DFT results

At the HSE06 level, Mo₆AgSe₈ Chevrel phase (r2SCAN structure) shows a ρ₀λ product along a (constant mean free path approximation) of 42.9 ×10⁻¹⁶ Ω m², a (ρ₀λ)_c, constant mean free path of 39.4 ×10⁻¹⁶ Ω m² and a ρλ product (constant mean free path, from the direction-averaged conductivity) of 41.7 ×10⁻¹⁶ Ω m².
At the LAK level, ZrSiTe [P4/nmm, No. 129] (r2SCAN structure) (remark: without dispersion, so weakly bound layers or chains may lie too far apart) shows a ρ₀λ product along a (constant mean free path approximation) of 20.5 ×10⁻¹⁶ Ω m², a (ρ₀λ)_c, constant mean free path of 186 ×10⁻¹⁶ Ω m² and a ρλ product (constant mean free path, from the direction-averaged conductivity) of 29.1 ×10⁻¹⁶ Ω m².
At the HSE06 level, Os₂LuSi₂ [I4/mmm, No. 139] (r2SCAN structure) shows a ρ₀λ product along a (constant mean free path approximation) of 15.1 ×10⁻¹⁶ Ω m², a (ρ₀λ)_c, constant mean free path of 9.90 ×10⁻¹⁶ Ω m² and a ρλ product (constant mean free path, from the direction-averaged conductivity) of 12.9 ×10⁻¹⁶ Ω m².
At the r²SCAN+SOC level, PdLaSb [P6₃/mmc, No. 194] (r2SCAN structure) (remark: without dispersion, so weakly bound layers or chains may lie too far apart) shows a ρ₀λ product along a (constant mean free path approximation) of 116 ×10⁻¹⁶ Ω m², a (ρ₀λ)_c, constant mean free path of 343 ×10⁻¹⁶ Ω m² and a ρλ product (constant mean free path, from the direction-averaged conductivity) of 149 ×10⁻¹⁶ Ω m².
At the PBEsol level, C15 Ni₂Hf (r2SCAN structure) shows a ρ₀λ figure of merit in the constant-mean-free-path approximation of 14.6 ×10⁻¹⁶ Ω m².
At the PBEsol level, RuScP [P6̄2m, No. 189] (r2SCAN structure) shows a ρ₀λ product along a (constant mean free path approximation) of 86.7 ×10⁻¹⁶ Ω m², a (ρ₀λ)_c, constant mean free path of 6.33 ×10⁻¹⁶ Ω m² and a ρλ product (constant mean free path, from the direction-averaged conductivity) of 16.6 ×10⁻¹⁶ Ω m².
At the HSE06 level, ScNiGa2 [Cmcm] (r2SCAN structure, axes a < c < b) shows a ρ₀λ product along a (constant mean free path approximation) of 11.4 ×10⁻¹⁶ Ω m², a ρλ along the b axis at constant λ of 17.8 ×10⁻¹⁶ Ω m², a (ρ₀λ)_c, constant mean free path of 18.7 ×10⁻¹⁶ Ω m² and a ρλ product (constant mean free path, from the direction-averaged conductivity) of 15.2 ×10⁻¹⁶ Ω m².
According to r2SCAN, AuCd-type PtMo (remark: not checked against measurements) has a ρ₀λ product along a (constant mean free path approximation) of 8.64 ×10⁻¹⁶ Ω m², a ρλ along the b axis at constant λ of 7.44 ×10⁻¹⁶ Ω m², a (ρ₀λ)_c, constant mean free path of 18.8 ×10⁻¹⁶ Ω m² and an orientation-averaged ρ₀λ figure of merit in the constant-mean-free-path approximation of 9.89 ×10⁻¹⁶ Ω m².
At the r2SCAN level, TlMo3Te3 [P63/m] (r2SCAN structure) (remark: without dispersion, so weakly bound layers or chains may lie too far apart; its Fermi surface is small, so slight doping could change this greatly) shows a ρ₀λ product along a (constant mean free path approximation) of 6260 ×10⁻¹⁶ Ω m², a (ρ₀λ)_c, constant mean free path of 53.0 ×10⁻¹⁶ Ω m² and a ρλ product (constant mean free path, from the direction-averaged conductivity) of 156 ×10⁻¹⁶ Ω m².
At the LAK level, Rh3P2 [P-4m2] (r2SCAN structure) (remark: the lattice has imaginary phonons at 295 K in one or more functionals) shows a ρ₀λ product along a (constant mean free path approximation) of 16.4 ×10⁻¹⁶ Ω m², a (ρ₀λ)_c, constant mean free path of 14.0 ×10⁻¹⁶ Ω m² and a ρλ product (constant mean free path, from the direction-averaged conductivity) of 15.5 ×10⁻¹⁶ Ω m².
According to r2SCAN, SnNiSc [P6̄2m, No. 189] (r2SCAN structure) has a ρ₀λ product along a (constant mean free path approximation) of 164 ×10⁻¹⁶ Ω m², a (ρ₀λ)_c, constant mean free path of 10.0 ×10⁻¹⁶ Ω m² and a ρλ product (constant mean free path, from the direction-averaged conductivity) of 26.8 ×10⁻¹⁶ Ω m².
According to r2SCAN, V2P [Pnma] (r2SCAN structure, axes b < a < c) has a ρ₀λ product along a (constant mean free path approximation) of 10.4 ×10⁻¹⁶ Ω m², a ρλ along the b axis at constant λ of 13.3 ×10⁻¹⁶ Ω m², a (ρ₀λ)_c, constant mean free path of 13.7 ×10⁻¹⁶ Ω m² and a ρλ product (constant mean free path, from the direction-averaged conductivity) of 12.3 ×10⁻¹⁶ Ω m².
At the r²SCAN+SOC level, SnCuLa [P6₃/mmc, No. 194] (r2SCAN structure) shows a ρ₀λ product along a (constant mean free path approximation) of 50.9 ×10⁻¹⁶ Ω m², a (ρ₀λ)_c, constant mean free path of 148 ×10⁻¹⁶ Ω m² and a ρλ product (constant mean free path, from the direction-averaged conductivity) of 65.2 ×10⁻¹⁶ Ω m².
At the HSE06 level, Sn₄P₃ [R3̄m, No. 166] (r2SCAN structure) shows a ρ₀λ product along a (constant mean free path approximation) of 17.9 ×10⁻¹⁶ Ω m², a (ρ₀λ)_c, constant mean free path of 32.2 ×10⁻¹⁶ Ω m² and a ρλ product (constant mean free path, from the direction-averaged conductivity) of 21.0 ×10⁻¹⁶ Ω m².
According to r2SCAN, Cu₄Hf₃Si₂ [P6̄2m, No. 189] (r2SCAN structure) has a ρ₀λ product along a (constant mean free path approximation) of 27.6 ×10⁻¹⁶ Ω m², a (ρ₀λ)_c, constant mean free path of 26.3 ×10⁻¹⁶ Ω m² and a ρλ product (constant mean free path, from the direction-averaged conductivity) of 27.1 ×10⁻¹⁶ Ω m².
At the r²SCAN+SOC level, NaCl-type SnAs (remark: not checked against measurements; the phonons aren't converged) shows a ρ₀λ figure of merit in the constant-mean-free-path approximation of 9.63 ×10⁻¹⁶ Ω m².